InGaZnO4 (amorphous, low density, 5.53 g/cm³), O atom (neighbours Zn at 1.91 Å (which has 4 O), Zn at 2.04 Å (5 O), Zn at 2.06 Å (4 O), In at 2.14 Å (6 O)), non-defective cell, melt-quench realization 1 by r2SCAN ΔSCF (remark: not checked against measurements; a learned potential made the glass) -> XPS chemical shift ΔEb of the O 1s level relative to its mean in the defect-free film 0.18 eV
amorphous In-Ga-Zn-O (In:Ga:Zn = 1:1:4), O atom (neighbours Zn at 1.89 Å (which has 4 O), Zn at 1.92 Å (4 O), Zn at 1.94 Å (4 O); 2.44 Å from the defect) at interstitial H (charge -1; as H on metal; nearest metals Zn at 1.7 Å, Zn at 1.8 Å, Zn at 2.4 Å, Zn at 2.6 Å and Zn at 2.6 Å) by HSE06 ΔSCF on r2SCAN geometries (remark: not checked against measurements; a learned potential made the glass; usually not the lowest form at this charge; without the cell's charged background, about 0.2 eV higher per unit of positive charge) -> XPS chemical shift ΔEb of the O 1s level relative to its mean in the defect-free film -0.75 eV
amorphous In-Ga-Zn-O (In:Ga:Zn = 4:2:3), O atom (neighbours Zn at 1.91 Å (which has 4 O), Zn at 1.94 Å (4 O), In at 2.01 Å (5 O); 3.25 Å from the defect) at an O vacancy (charge +2; the missing O was bonded to 1 In, 1 Ga and 1 Zn; nearest metals Zn at 2.2 Å, In at 2.2 Å, Ga at 2.3 Å, Zn at 3.3 Å and In at 3.4 Å) by HSE06 ΔSCF on r2SCAN geometries (remark: not checked against measurements; a learned potential made the glass; without the cell's charged background, about 0.2 eV higher per unit of positive charge) -> XPS chemical shift ΔEb of the O 1s level relative to its mean in the defect-free film -1.03 eV
bare Ir(111), O atom (bonded to O, and to Ir of the surface; one of 2 alike) of intact adsorbed O3, coverage 0.98 per nm² by r2SCAN ΔSCF on r2SCAN+rVV10 geometries (remark: not checked against measurements; at best metastable, as a reacted form is lower) -> O 1s core-level shift (CLS) in binding energy from O bonded to O in the free O3 molecule, after addition of the adsorbate-free work function -5.62 eV, initial-state O 1s CLS vs O bonded to O in O3(g), with the adsorbate-free surface work function Φ added -0.78 eV, screening contribution to the O 1s binding energy shift vs. O bonded to O in gaseous O3 (adsorbate-free surface work function added) -4.84 eV
surface of dried amorphous SiO2, with exposed Si atoms under strain and 1.4 free OH per square nanometre, O atom (bonded to O and Si of the surface) of adsorbed atomic O, θ = 0.69 nm⁻² by HSE06 ΔSCF on r2SCAN+rVV10 geometries (remark: not checked against measurements; one small patch, and a learned potential made the glass; the surface is metastable, as it has a lower form; a bond of the surface opens; less sure, as electrons probably drifted into a level that the hole pulls down) -> shift in O 1s core ionisation energy relative to oxygen attached to 2 H in H2O gas -0.32 eV
HfZrO4 (hafnium zirconate) (space group Pc), oxygen divacancy, polar orthorhombic phase, Hf and Zr in alternate (001) planes, charge -2, on the O site with 2 Hf at 2.04 to 2.13 Å and 1 Zr at 2.17 Å and the O site with 2 Hf at 2.13 to 2.25 Å and 2 Zr at 2.13 to 2.26 Å, atom: O with 2 Hf at 2.06 to 2.15 Å and 2 Zr at 2.06 to 2.82 Å, 4.4 Å from the defect by HSE06 ΔSCF on r2SCAN geometries (remark: such values missed their lab check) -> O 1s binding energy shift with respect to the corresponding site in the pristine bulk -0.68 eV, O 1s core-level shift with respect to the site-averaged pristine bulk value -0.44 eV
amorphous InZnO_x (In/Zn = 1/3), O atom (neighbours Zn at 1.89 Å (which has 4 O), Zn at 1.90 Å (4 O), Zn at 1.93 Å (4 O)), non-defective cell, melt-quench realization 3 by HSE06 ΔSCF on r2SCAN geometries (remark: not checked against measurements; a learned potential made the glass) -> XPS chemical shift ΔEb of the O 1s level relative to its mean in the defect-free film -0.43 eV
amorphous In-Ga-Zn oxide (In:Ga:Zn = 2:2:1), O atom (neighbours Ga at 1.85 Å (which has 4 O), Ga at 1.96 Å (5 O), In at 2.09 Å (6 O)), defect-free, quenched sample 6 by HSE06 ΔSCF on r2SCAN geometries (remark: not checked against measurements; a learned potential made the glass) -> XPS chemical shift ΔEb of the O 1s level relative to its mean in the defect-free film -0.05 eV
amorphous In-Ga-Zn-O (In:Ga:Zn = 1:2:1), O atom (neighbours Ga at 1.79 Å (which has 4 O), In at 2.08 Å (5 O), In at 2.31 Å (6 O); 2.77 Å from the defect) at an O vacancy holding one H (charge -1; as H on metal; the missing O was bonded to 1 In and 2 Ga; nearest metals Ga at 1.9 Å, In at 2.5 Å, Ga at 2.7 Å, In at 3.0 Å and In at 3.6 Å) by LAK ΔSCF on r2SCAN geometries (remark: not checked against measurements; a learned potential made the glass; metals trap two of the electrons, and in HSE06 such forms are almost never as stable as charge +1; includes a lasting rearrangement of the glass; without the cell's charged background, about 0.2 eV higher per unit of positive charge) -> XPS chemical shift ΔEb of the O 1s level relative to its mean in the defect-free film -0.18 eV
La2O3 on SiO2 (both amorphous), O atom (bonded to 2 Si at 1.63 Å with an angle of 155°; 1.0 Å into the amorphous SiO2 from the interface) in a stack by r2SCAN ΔSCF on HSE06 geometries (remark: atoms' shifts narrowly missed their lab check; one small model of the interface; includes this model's interface dipole) -> ΔEB(O 1s) referenced to the average line position inside the a-La2O3 layer 3.54 eV
SiO2/relaxed Si0.75Ge0.25(001), O atom (bonded to 2 Si at 1.62 Å with an angle of 142°; 5.5 Å into the amorphous SiO2 from the interface) in a stack by r2SCAN ΔSCF on HSE06 geometries (remark: atoms' shifts narrowly missed their lab check; one small model of the interface; the alloy is an ordered stand-in) -> ΔEB(O 1s) referenced to the average line position inside the a-SiO2 layer 0.09 eV
orthorhombic Hf0.5Zr0.5O2 between W(001) electrodes with 6.0 more O per nm², O atom (bonded to 2 Hf at 2.02 to 2.17 Å and 1 W at 2.07 Å; 2.5 Å from the defect's centre; 1.9 Å into the orthorhombic Hf0.5Zr0.5O2 from the electrode's outer plane that the polarization points away from) at interstitial O (in the electrode's outer plane that the polarization points away from) in a stack by r2SCAN ΔSCF (remark: atoms' shifts narrowly missed their lab check; one small model of the interface; the stack has a lower, rebuilt form; the shift's zero is unsure by a few tenths of an eV) -> core-level O 1s binding-energy shift (relative to the mean line 3 to 5.5 Å from the metal in the orthorhombic Hf0.5Zr0.5O2 without the defect) -0.75 eV